First-principles data

| Formula | Symmetry | Case | Method | Remark | Result | experiment |
|---|---|---|---|---|---|---|
| tetragonal AgPd4Ca5(110) surface | P4/mmm | 7.4 Å thick film | r2SCAN meta-GGA | - | DOS within ~0.2 eV of E_F 0.345 states/eV per atom | - |
| tetragonal AgNa2Cl3 | I4/mmm | V_Na^{×}, pure-element reservoirs, 30-atom supercell | DFT-LDA | doubtful: it includes the strain energy of another functional's geometry | E_form 3.80 eV | - |
| monoclinic ordered Sn1.5Si0.5GeN4 | Cm | - | r2SCAN meta-GGA | - | bulk modulus K 214 GPa | - |
| trigonal BiInAu | P3m1 | Au_i^{×}, 36-site supercell | r2SCAN meta-GGA | - | DOS within ~0.4 eV of E_F 0.376 states/eV per atom | - |
| rhombohedral gallium(II) telluride | R-3m | isolated sheet, 3 layers thick | rVV10 | - | ionization potential (IP) 4.84 eV | GaTe (C2/m): ionisation energy 4.95 eV |
| cubic GaCoRuTa | F-43m | - | GGA-PBEsol | - | unit cell dimension a 6.025 Å; density 12.47 g/cm3; average nearest-neighbor distance 2.609 Å; shortest interatomic distance 2.609 Å | - |
| monoclinic Nb16Mg2C9 | C2/m | two dopants in close proximity | r2SCAN meta-GGA | - | closest separation of the Mg atom pair 3.033 Å | - |
| trigonal AlRaSiH | P3m1 | - | GGA-PBEsol | - | computed band gap 0.71 eV | - |
| orthorhombic Mg8S3O2SeTe2 | Pmm2 | - | r2SCAN meta-GGA | - | density 3.100 g/cm3; average nearest-neighbor distance 2.279 Å; unit cell dimension a 4.025 Å; unit-cell parameter b 8.124 Å; c-axis lattice parameter 10.76 Å; average Mg nearest-neighbor distance 2.177 Å | - |
| monoclinic Ir2Sr2Si(100) surface | C2/c | 9.6 Å thick film | GGA-PBEsol | - | DOS within ~0.2 eV of E_F 0.722 states/eV per atom | - |
| cadmium(II) oxide | - | (110) slab, ≈11 Å thick, Cd → Zn substitution at the outermost Cd sites | GGA-PBEsol | - | ionization potential (IP) 5.77 eV | - |
| monoclinic Zn2HgTe3 | Pm | Te_i^{×}, 24-site supercell | MGGAC | - | computed maximum bandgap in the neighbourhood of the Fermi energy 1.362 eV; computed energy separation between the highest filled and lowest empty states 1.362 eV | - |
| orthorhombic MgRb2HF3 | Immm | - | MS0 | doubtful: it includes the strain energy of another functional's geometry | formation energy -2.46 eV atom⁻¹ | - |
| P2WO8 | P-3m1 | sheet, 1 layer | HSEsol | - | computed band gap 2.88 eV | - |
| orthorhombic Ir4W3V | Imm2 | - | HSE06 hybrid DFT | - | V/N 14.6 Å³ per atom | - |
| orthorhombic RuMn5Nb6(001) surface | Immm | 12.9 Å thick film | GGA-PBEsol | - | DOS within ~0.2 eV of E_F 0.758 states/eV per atom | - |